Computed values

In2Ga2Te3Se3 (Cm, No. 8) | r2SCAN+D3(BJ) | crystallographic density Dx 5.698 g/cc | average nearest-neighbor distance ⟨dNN⟩ 2.573 Å | lattice constant a 20.99 Å | length of lattice vector b 4.067 Å | length of lattice vector c 6.791 Å | lattice parameter β (conventional cell) 96.19 °
RbIF6 (R-3m, No. 166) | r²SCAN | crystallographic density Dx 3.699 g/cc | average nearest-neighbor distance ⟨dNN⟩ 2.140 Å | lattice constant a 5.657 Å | length of lattice vector c 15.86 Å | average distance from the Rb site to its 12 nearest neighbors 3.188 Å
Al5P2AsSb2 (Cc) | HSE06 | crystallographic density Dx 3.546 g/cc | average nearest-neighbor distance ⟨dNN⟩ 2.440 Å | lattice constant a 7.085 Å | length of lattice vector b 20.43 Å | length of lattice vector c 7.064 Å | lattice parameter β (conventional cell) 109.3 °
AgCu2PTe4 (P1, No. 1) | r²SCAN | crystallographic density Dx 5.993 g/cc | average nearest-neighbor distance ⟨dNN⟩ 2.559 Å | lattice constant a 7.216 Å | length of lattice vector b 7.580 Å | length of lattice vector c 8.516 Å